| Formula | Symmetry | Method | Formation energy [eV per atom] |
|---|---|---|---|
| Si₆V₂W | C222 | mBEEF | -0.34 |